{"compound": "orthorhombic Cu₂Au₉Be intermetallic", "space_group": "Cmcm", "system": "(0 0 1) slab", "method": "PET-MAD, on structures that it relaxed and DFT didn't", "remark": "on the first side of (001), nearest to Au", "activation energy for dissociative chemisorption of H₂O(g) (ML potential energies and geometries) [eV]": 0.98, "activation energy for H₂O* dissociation (ML potential energies and geometries) [eV]": 1.25, "energy of the H₂O dissociation transition state, optimised and evaluated with a machine-learned interatomic potential [eV]": 0.98, "MLIP energy of adjacent coadsorbed H₂O fragments (MLIP-relaxed structures) [eV]": 0.56}
{"compound": "MnFe6Co4Al", "space_group": "Pmm2", "system": "(001) surface", "method": "PET-MAD, on structures that it relaxed and DFT didn't", "remark": "on the second side of (001), with the saddle 0.15 eV below the gas", "activation energy for dissociative chemisorption of H₂O(g) (ML potential energies and geometries) [eV]": 0.00}